{"compound": "C_Mo defect 4.4 Å below the Mo(110) surface", "system": "off-site relaxation of C", "method": "RPBE on rescaled rev-vdW-DF2 geometries", "remark": "the same calculation in rev-vdW-DF2 missed its lab check on pure metals", "substitution energy E_subst with CH4 gas minus 2 H2 as the C source and solid Mo as the Mo sink [eV]": 3.96}
{"compound": "Rh self-diffusion along the coincidence interface of Rh(111) with bcc Ta(110)", "system": "coincidence lattice with 6:5 surface cells, θ = 19.5°, ε(Ta) = -0.4%, -2.4%", "method": "RPBE", "remark": "the same calculation in r2SCAN missed its lab check; an idealized interface; metastable, as the host can rebuild around the defect; the defect probably lies lower away from the interface", "minimum activation energy over directions, referenced to bulk diffusion [eV]": -0.55}
{"compound": "gas-phase ion-pair formation e⁻ + Bi(vinyl) → Bi⁺ + C2H3⁻ + e⁻", "method": "CCSD(T)//ωB97X-D3(BJ)", "remark": "not checked against measurements; an atom's spin-orbit lowering may be too small", "thermochemical threshold Eth(0 K) [eV]": 8.66}
{"compound": "ordinary Ga–O bond in the vicinity of the interface of amorphous HfO2 on amorphous InGaZnO4", "system": "1.4 Å into the amorphous InGaZnO4 from interface 1, total charge 0, reaction: among the atoms of Ga-O + H2, a step that breaks Ga-H, Ga-H and O-H and forms Ga-H, Ga-H and O-H", "method": "HSE06 + transition-state theory with a kT/h prefactor", "remark": "one path at one site in one model; a more direct path may be much lower; not checked against measurements", "decadic logarithm of the forward rate constant in 1/s, corrected for zero-point energy, at 125 °C": 2.5, "decadic logarithm of the forward rate constant in 1/s, corrected for zero-point energy, at 400 °C": 7.0, "log10 of the reverse-reaction rate per second with zero-point vibrational energy correction, 125 °C": -2.5, "log10 of the reverse-reaction rate per second with zero-point vibrational energy correction, 400 °C": 4.0}
{"compound": "SiH2(NHtBu)2 adsorbed on bare Ge(100), with buckled dimers (p(2×2))", "system": "molecularly adsorbed at 0.39 per nm²", "method": "r²SCAN+rVV10", "remark": "this method missed its lab check", "adsorbate binding energy Eb (more negative = stronger binding) [eV]": -1.37}
{"compound": "interstitial F in amorphous In-Ga-Zn oxide (In:Ga:Zn = 1:2:1)", "system": "at a site where it rests at charge -1 as a fluoride ion, with F bonded to Ga at 1.97 Å, Ga at 2.02 Å, Fermi level at the conduction band minimum, against ½F2", "method": "DFT-r2SCAN", "remark": "a learned potential made the glass; not checked against measurements; one site in one model", "energy of formation for charge state -1 [eV]": -3.45}
{"compound": "h-BN-like bulk GaN (layers kept flat) with 25 cat.% Sc filling consecutive basal planes one at a time", "system": "no applied stress or strain, modeled with a Ga36Sc12N48 cell", "method": "DFT (LDA)", "unit-cell dimension a [Å]": 3.420, "unit-cell edge c [Å]": 4.429}
{"compound": "AlN", "system": "native N interstitial, energetically preferred configuration in each charge state", "method": "DD-r²SCAN", "remark": "not checked against measurements", "lowest eigenvalue of the elastic dipole tensor in charge state +1, with the Fermi level at the VBM (positive for lattice expansion) [eV]": 9.4, "intermediate principal value of the force dipole tensor (elastic dipole, positive for dilation of the crystal) in the +1 charge state, EF at the valence band top [eV]": 14.0, "highest principal component of the elastic dipole tensor, P_max (charge state +1, Fermi level at the valence band maximum, positive for expansion of the host) [eV]": 23.0}
{"compound": "F2 adsorbed on the bare (0001) facet of Ru", "system": "coverage 0.99 per nm², reacted: split into 2 × F (on Ru), 1 F-F bond opened", "method": "r²SCAN+rVV10", "net Bader charge on the adsorbate's original atoms [e]": -1.33, "change in surface work function due to the adsorbate [eV]": 0.22}
{"compound": "clean Si(001)-(2×1)", "system": "reaction AsH3(g) → AsH2* + H* (dissociative adsorption; AsH2 goes to the Si atom and H to the Ge atom) at the two atoms of one dimer (bare Si and bare Ge), cell cross-section 2.36 nm² parallel to the surface", "method": "RPBE//r²SCAN+rVV10", "remark": "r2SCAN+rVV10 missed its lab check on barriers", "Ea (relative to the adsorbed state) [eV]": 0.70, "energy of the transition state above the separated reactants [eV]": 0.23, "activation energy of the reverse reaction [eV]": 1.59}
{"compound": "perovskite polymorph of SrHfO3", "system": "(001)-oriented film under +1% biaxial strain, Pnma phase, pseudocubic axes with a ≤ b", "method": "DFT-PBEsol", "remark": "the same calculation in PBEsol on the r2SCAN+rVV10 structure missed its lab check", "aa component of the electronic dielectric tensor": 4.46, "high-frequency dielectric constant along b": 4.46, "optical-frequency dielectric constant for E ∥ c": 4.41}
{"compound": "aqueous half-reaction [Cu(SO4)2(H2O)4]²⁻ + e⁻ ⇌ [Cu(SO4)2]³⁻ + 4 H2O", "system": "ligand, in any protonation state: sulfate", "method": "PBE0-D3(BJ)/SMD//B3LYP-D4 with no outer waters and a literature proton hydration energy", "remark": "the same calculation in ωB97M-V/SMD missed its lab check; the method's mean absolute error on like measurements is 0.38 V", "standard reduction potential vs. SHE [V]": -0.01}
{"compound": "amorphous-phase InGaZnO4", "system": "Ga atom (bonded to 5 O; to 4 O without the defect; 2.49 Å from the defect) at interstitial H (charge -1; as a hydroxyl; nearest metals Ga at 2.2 Å, Ga at 2.5 Å, Ga at 2.7 Å, Zn at 2.8 Å and In at 3.0 Å)", "method": "DFT-r2SCAN", "remark": "such values missed their lab check; a learned potential made the glass; metals trap two of the electrons, and in HSE06 such forms are almost never as stable as charge +1; includes a lasting rearrangement of the glass; the sign means little, as η is near 1", "C_Q(⁷¹Ga) [MHz]": 18.4, "η (EFG)": 0.91}
{"compound": "clean Ge(001)-(2×1)", "system": "reaction BH3(g) → BH2* + H* (dissociative adsorption; BH2 goes to the Sn atom and H to the Ge atom) at the two atoms of one dimer (bare Ge and bare Sn), cell cross-section 2.56 nm² parallel to the surface", "method": "transition-state theory on r²SCAN+rVV10", "remark": "this method missed its lab check on barriers; the adsorbed state is at another site", "log10 of the surface reaction rate constant in s⁻¹, starting from the adsorbed state, at 300 °C": 8.9, "log10 of the surface reaction rate constant in s⁻¹, starting from the adsorbed state, at 400 °C": 9.5, "log10 of the surface reaction rate constant in s⁻¹, starting from the adsorbed state, at 500 °C": 10.0}
{"compound": "amorphous Al2O3 with 7.2 OH/nm²", "system": "trimethylaluminium adsorbed on a full inhibitor layer of acetic acid (bound by AcOH + OH* → C2H3O2* + H2O; 5.4 per nm²), cell footprint 1.11 nm²", "method": "r²SCAN+rVV10", "remark": "one patch of a glass that a learned potential made; the reference layer relaxed to a lower form; the slab has a lower form", "nearest-neighbor distance from the molecule's Al to inhibitor O [Å]": 1.93, "z(Al, precursor) − z(top heavy atom, undisturbed layer) [Å]": 1.3, "Bader charge of the adsorbate [e]": 0.02}
{"compound": "wurtzite AlN alloyed with La at 8.33% of the cation sites", "system": "(0001) growth plane, -1% biaxial strain, one quasi-random Al44La4N48 simulation cell, free of domain walls", "method": "DFT-r2SCAN", "remark": "not checked against measurements", "elastic stiffness constant C11 [GPa]": 351, "elastic stiffness constant C12 [GPa]": 147, "elastic stiffness constant C13 [GPa]": 109, "elastic stiffness constant C33 [GPa]": 357, "elastic stiffness constant C44 [GPa]": 95}
{"compound": "bare NiSi(010), in the setting Pnma, whose b is the shortest axis", "system": "F atom (bonded to W; F-W 1.83 Å; one of 2 alike) of intact adsorbed WF6, coverage 0.89 per nm²", "method": "r²SCAN ΔSCF on r²SCAN+rVV10 geometries", "remark": "not checked against measurements; the thin slab distorts; the surface is metastable, as it has a lower form; partly dissociated, with a bond stretched by over 18%; at best metastable, as a reacted form is lower", "F 1s XPS chemical shift referenced to F bonded to W in the free WF6 molecule after addition of the adsorbate-free surface's work function [eV]": -3.55, "F 1s initial-state shift vs. W-bound F in WF6(g), adsorbate-free surface work function added [eV]": -0.78, "screening term in ΔEB(F 1s) relative to W-bound F in WF6(g), with the adsorbate-free work function φ added to the Fermi-referenced EB [eV]": -2.77}
{"compound": "gas-phase reaction TiMe3 → TiMe2 + Me", "method": "a collision-limit estimate on ωB97M(2)//PBE0-D3(BJ)", "remark": "not checked against measurements", "upper limit of log10 k∞ (k∞ in s⁻¹) at 200 °C": -12.3, "upper limit of log10 k∞ (k∞ in s⁻¹) at 300 °C": -7.1, "upper limit of log10 k∞ (k∞ in s⁻¹) at 400 °C": -3.4}
{"compound": "gas-phase dissociative ionization e⁻ + GaMe2(SiCl3) → GaMe(SiCl3)⁺ + CH3 + 2 e⁻", "method": "r²SCAN-D4//ωB97X-D3(BJ)", "remark": "not checked against measurements", "thermochemical threshold Eth(0 K) [eV]": 9.45}
{"compound": "amorphous Si3N4 with 4.3 NH2 and 4.3 NH per 100 Å² of surface", "system": "reaction N-H* + Ru(EtCp)2 → N-Ru(EtCp)* + EtCpH (Ru(EtCp)2 = bis(ethylcyclopentadienyl)ruthenium) at a full inhibitor layer of dichlorodimethylsilane (bound by SiMe2Cl2 + H* → SiC2H6Cl* + HCl; 2.6 per nm²), cell footprint 1.16 nm²", "method": "r²SCAN+rVV10", "remark": "not checked against measurements; its edge-sharing tetrahedra may be unusually reactive; one patch of a glass that a learned potential made; the separated products may be too high; the slab has a lower form", "net reaction energy with reactants and products at infinite separation [eV]": 2.20}
{"compound": "methylated amorphous SiO2 (a model of SiOCH), with 2.8 Si-CH3 and 1.4 OH per nm²", "system": "reaction O-[C3H9Si]* + CoCp2 → O-Co(C5H5)* + [C3H9Si]C5H5 (CoCp2 = bis(cyclopentadienyl)cobalt) at a full inhibitor layer of (dimethylamino)trimethylsilane (bound by SiMe3(NMe2) + H* → SiC3H9* + C2H7N; 0.7 per nm²), 1.45 nm² cell", "method": "r²SCAN+rVV10", "remark": "not checked against measurements; a higher saddle may lie on the way; from a constrained structure, not a true saddle; one patch of a glass that a learned potential made; the slab may have a lower form", "saddle-point energy relative to the isolated reactants [eV]": 2.29, "activation energy Ea referenced to the adsorbed state [eV]": 2.88}
{"compound": "bimolecular gas-phase exchange TiF4 + SiH2Cl2 → TiClF3 + SiH2ClF", "method": "ωB97M-V//ωB97X-D3(BJ)", "remark": "not checked against measurements", "ΔH‡ (298 K, singlet path, vs. separated reactants) [kJ mol⁻¹]": 60.3}
{"compound": "aqueous-phase Si(AsH2)(SiH3)(OH)-H", "system": "before the bond indicated by the dash is attacked", "method": "B3LYP-D4/C-PCM", "r(Si–H_leaving) [Å]": 1.491}
{"compound": "the gas-phase dissociative ionization e⁻ + FeCl(CO)3 → Fe(CO)3 + Cl⁺ + 2 e⁻", "method": "ωB97M-V//ωB97X-D3(BJ)", "remark": "not checked against measurements; a ground state's spin is unsure", "thermochemical threshold Eth(0 K) [eV]": 16.64}